Computed values

Q: What does ωB97M-V/SMD//B3LYP-D4 give for the cleavage of the Si-N bond in Si(NHSiH3)2(OH)-NHSiH3 (Si3N4 cluster model) by aqueous F⁻ in the presence of NH4⁺ (explicit solvation by 3 extra waters, 1 molar etchant in preassociated form, associative channel) (remark: this method missed its lab check; ωB97M-V's Si-N barriers are far below those from measured etch rates)?
A: The in vacuo electronic energy contribution to the free energy of activation at 25 °C is -69.6 kJ mol⁻¹, the ΔΔG‡_solv (continuum model, 25 °C) is 48.5 kJ mol⁻¹, the ZPE contribution to ΔG‡ at 25 °C is 5.5 kJ mol⁻¹, the finite-temperature enthalpy correction to the Gibbs free energy barrier (without ZPVE) at 25 °C is -3.1 kJ mol⁻¹ and the −TΔ‡S (25 °C) is 63.1 kJ mol⁻¹.